MgZnO2 (R-3m), neutral Mg vacancy, 28-atom cell, from the pure elements by PBEsol -> ΔEf 7.23 eV
GeSi4 (R-3m), neutral Si vacancy (site 2 of 4), 30-atom cell, Ge-rich by PBE -> ΔEf 3.54 eV
ZnCd2S2Se (P3m1), neutral missing cadmium atom (VCd) (site 1 of 4), 36-atom simulation cell, with respect to the elemental phases by PET-OMat-S (machine-learned potential) -> ΔEf 3.53 eV
Zn4HgCd3Se8 (R3m), neutral missing zinc atom (VZn) (site 2 of 2), 32-atom simulation cell, with respect to the elemental phases by MACE-MPA-0 (machine-learned potential) -> ΔEf 2.20 eV
BiSbSe2 (P3m1), neutral missing selenium atom (VSe) (site 4 of 6), 36-atom simulation cell, with respect to the elemental phases by PBE+D3 (remark: doubtful: it includes the strain energy of another functional's geometry) -> ΔEf 1.69 eV
Ni3Al4 (P-1), neutral Ni-on-Al antisite (site 2 of 2), 35-atom cell, Al-rich by PET-OMAD-S (machine-learned potential) -> ΔEf 2.56 eV
Al3Na7O8 (P-1), neutral missing sodium atom (VNa) (site 7 of 7), 36-atom simulation cell, with respect to the elemental phases by r2SCAN+rVV10 (remark: doubtful: it includes the strain energy of another functional's geometry) -> ΔEf 3.82 eV
rutile ruthenia, neutral nitrogen in an interstitial position (N_{i}), Ru-rich limit, 24-atom supercell by PBEsol -> ΔEf 3.58 eV
AlGaIn2N4 (I-4), neutral oxygen in an interstitial position (O_{i}), 32-atom simulation cell, with respect to the elemental phases by PBE -> ΔEf 0.93 eV
HgCdSSe (R3m), neutral cadmium self-interstitial (Cd_{i}), 28-atom simulation cell, with respect to the elemental phases by r2SCAN (remark: doubtful: it includes the strain energy of another functional's geometry) -> ΔEf 0.84 eV
Ti4Mo2AlSn (R-3m), neutral Al-on-Sn antisite, 32-atom cell, from the pure elements by WC (remark: doubtful: it includes the strain energy of another functional's geometry) -> ΔEf -0.02 eV
Ge3Si5 (R3m), neutral Si-on-Ge antisite (site 1 of 3), 32-atom cell, Ge-rich by PBE (remark: doubtful: it includes the strain energy of another functional's geometry) -> ΔEf -0.13 eV
Ge4Si3C (P3m1), neutral germanium-on-silicon antisite defect (GeSi) (site 3 of 3), 32-atom simulation cell, with respect to the elemental phases by PET-OMat-S (machine-learned potential) -> ΔEf 0.05 eV
Au4CaSrO8 (I-4), neutral missing oxygen atom (VO) (site 1 of 2), 28-atom simulation cell, with respect to the elemental phases by SevenNet-l3i5+D3(BJ) (machine-learned potential) -> ΔEf 1.83 eV
ScMgB4 (Pmmm), neutral scandium-on-magnesium antisite defect (ScMg), 24-atom simulation cell, with respect to the elemental phases by PBE (remark: doubtful: it includes the strain energy of another functional's geometry) -> ΔEf -1.88 eV
theta-TaN (P-6m2), neutral H interstitial, 36-atom cell, N-rich by MACE-MPA-0 (machine-learned potential) -> ΔEf 0.48 eV
GeSi3O8 (Cmmm), neutral missing oxygen atom (VO) (site 3 of 3), 48-atom simulation cell, with respect to the elemental phases by r2SCAN -> ΔEf 6.80 eV
tungsten(IV) sulfide, neutral missing tungsten atom (VW) in a sheet, W-rich limit, 36-atom supercell by PBE -> ΔEf 6.51 eV
Ga4Se3S (P3m1), neutral gallium-on-selenium antisite defect (GaSe) (site 1 of 3), 32-atom simulation cell, with respect to the elemental phases by MACE-MPA-0+D3(BJ) (machine-learned potential) -> ΔEf 2.74 eV
SiC7 (P-42m), neutral missing carbon atom (VC) (site 2 of 3), -1% biaxial (001) strain, 32-atom supercell, C-rich conditions by PET-OMat-S (machine-learned potential) -> ΔEf 3.25 eV
Pt6ZrCa (P4/mmm), neutral missing platinum atom (VPt) (next to 8 Pt and 4 Zr), 32-atom simulation cell, with respect to the elemental phases by PET-OMat-S (machine-learned potential) -> ΔEf 1.80 eV
LiYGa4 (P-6m2), neutral Li vacancy, 36-atom cell, from the pure elements by LDA (remark: doubtful: it includes the strain energy of another functional's geometry) -> ΔEf 1.17 eV
Sn2AlGaMn2 (P4mm), neutral missing tin atom (VSn) (next to 4 Al, 1 Ga and 4 Mn), 24-atom simulation cell, with respect to the elemental phases by PBEsol -> ΔEf 2.08 eV
NbTi2HfSi8 (Pm), neutral missing titanium atom (VTi) (site 1 of 2), 24-atom simulation cell, with respect to the elemental phases by PET-MAD-S 1.6 (machine-learned potential) -> ΔEf 3.07 eV